DFT results

KPb (I41/acd) | r²SCAN shifted to the HSE06 gap | refractive index at long wavelengths 3.77 | electronic permittivity 14.2 | refractive index at 589 nm 3.52 | birefringence at long wavelengths 0.086 | birefringence at 589 nm 0.578 | onset of direct absorption at 1 per μm 1.07 eV
Ca3Ce2ZrP6 (C2/m) | r²SCAN shifted to the HSE06 gap | refractive index at long wavelengths 3.71 | electronic permittivity 13.8 | refractive index at 589 nm 3.67 | birefringence at long wavelengths 0.432 | birefringence at 589 nm 0.743 | onset of direct absorption at 1 per μm 1.38 eV
monoclinic MoGdSr2O6 (P2_1/c, no. 14) | r²SCAN+U shifted to the HSE06 gap | refractive index at long wavelengths 2.17 | electronic permittivity 4.70 | refractive index at 589 nm 2.25 | birefringence at long wavelengths 0.056 | birefringence at 589 nm 0.104 | onset of direct absorption at 1 per μm 2.05 eV
CuScS2 (C2/m) | r²SCAN shifted to the HSE06 gap | refractive index at long wavelengths 2.79 | electronic permittivity 7.78 | refractive index at 589 nm 3.25 | birefringence at long wavelengths 0.190 | birefringence at 589 nm 0.284 | onset of direct absorption at 1 per μm 2.23 eV
orthorhombic FeK3O4 (Pnma, no. 62) | r²SCAN+U shifted to the HSE06 gap | refractive index at long wavelengths 1.86 | electronic permittivity 3.45 | refractive index at 589 nm 2.10 | birefringence at long wavelengths 0.183 | birefringence at 589 nm 0.545 | onset of direct absorption at 1 per μm 2.11 eV
monoclinic BiPmRb2S4 (P2/m, no. 10) | r²SCAN+rVV10 shifted to the HSE06 gap | refractive index at long wavelengths 2.43 | electronic permittivity 5.90 | refractive index at 589 nm 2.61 | birefringence at long wavelengths 0.186 | birefringence at 589 nm 0.260 | Abbe number 9.8
Ti2SnTaO8 (Cmmm) | r²SCAN+U shifted to the HSE06 gap | refractive index at long wavelengths 2.64 | electronic permittivity 6.99 | refractive index at 589 nm 1.86 | birefringence at long wavelengths 0.997 | birefringence at 589 nm 0.770 | onset of direct absorption at 1 per μm 1.18 eV
monoclinic RbPHSe3 (C2/m, no. 12) | r²SCAN+rVV10 shifted to the HSE06 gap | refractive index at long wavelengths 2.32 | electronic permittivity 5.40 | refractive index at 589 nm 2.51 | birefringence at long wavelengths 0.134 | birefringence at 589 nm 0.124 | onset of direct absorption at 1 per μm 2.54 eV